Q: What does hybrid DFT (HSE06) give for interstitial C near the SiO$_{2}$/4H-SiC interfaces on both polar faces (4.2 Å into the 4H-SiC from interface 1, the Si face, (0001), of 4H-SiC against SiO2, bonded to 1 C + 2 Si at charge +2, bonded to 1 C + 3 Si at charge -2) (remark: one site in one model; a lower state of another sort isn't counted; this method missed its lab check)?
A: The +2/+1 trap level above the valence band edge of 4H-SiC is 0.73 eV, the +2/+1 ionization level below the CBM of 4H-SiC is 2.40 eV, the defect level (+2/+1) above E$_{V}$ of a-SiO$_{2}$ is 2.85 eV, the conduction band minimum of amorphous SiO$_{2}$ minus the (+2/+1) charge transition level is 4.62 eV, the +1/0 trap level above the valence band edge of 4H-SiC is 1.51 eV and the +1/0 ionization level below the CBM of 4H-SiC is 1.62 eV.

Q: What does TASK give for interstitial hydrogen near the 4H-SiC(0001)/Al$_{2}$O$_{3}$ interface (4.8 Å into the 4H-SiC from interface 2, the C face, (000-1), of 4H-SiC against Al2O3, bonded to 1 C + 1 Si at charge +1, bonded to 3 Si at charge -1) (remark: one site in one model; the same calculation in HSE06 missed its lab check)?
A: The +1/-1 trap level above the valence band edge of 4H-SiC is 1.44 eV.